Simulation summary

crystal, symmetry, system, theory, result
tetragonal AgBiCr2O8, I-4, "(112) facet, O termination above O and O, from the bulk band edges", HSE06, ionization potential 7.8 eV
monoclinic CdCu2Se3SiTe, Cm, "Al_Si center, growth conditions most conducive to defect formation", r2SCAN with HSE06 band edges, formation energy with Fermi level at valence band top (charge 0) 0.86 eV; formation energy with Fermi level at valence band top (charge -1) 0.97 eV
AlN, -, C_N center, PBE0, metastable transition level above valence band (+3/+2) 0.85 eV
cubic FeNi2O4, Fd-3m, -, r2SCAN, formation energy -1.4 eV/atom
hexagonal AgAl3Sc3Si2, P-62m, "(10-10) facet, Sc termination above Si", r2SCAN, outer atoms move out from slab middle (Sc) -0.14 Å
triclinic NbO3Rb, P-1, "(001) facet, a half layer of Rb termination above Rb and O", r2SCAN, tensile surface stress averaged over directions 0.0 N/m
rhombohedral CaF6Rh, R-3, "(0001) facet, Ca termination above 3 F, from the bulk band edges", HSE06, ionization potential 9.4 eV
triclinic AsBiNiO5, P-1, "(12-1) facet, O (out of 3 O) termination above Ni, BiO, As, O, 2 O (out of 3 O) and 3 O", r2SCAN+U, surface energy 1.0 J/m2